{"formula": "adsorbate-free AlN(10-10)", "case": "neutral As atom on N's site, 1.23 nm² slab cell", "xc": "ωB97M-V//r2SCAN+rVV10", "remark": "r2SCAN+rVV10 missed its lab check; includes a rearrangement of the surface", "energy change on moving the atom from the sixth layer to the third layer [eV]": -0.54}
{"formula": "H/Ge(110)", "case": "neutral Se atom on Ge's site, 1.36 nm² slab cell", "xc": "r2SCAN+rVV10", "remark": "this method missed its lab check", "energy change on moving the atom from the sixth layer to the third layer [eV]": 0.03, "segregation energy from the sixth to the fourth atomic layer, negative if favourable [eV]": -0.01}
{"formula": "clean InN(10-10)", "case": "neutral Sb atom on N's site, 1.61 nm² cell", "xc": "HSE06-D3(BJ)//r2SCAN+rVV10", "remark": "r2SCAN+rVV10 missed its lab check; includes a rearrangement of the surface", "energy change on moving the atom from the sixth layer to the third layer [eV]": -0.49}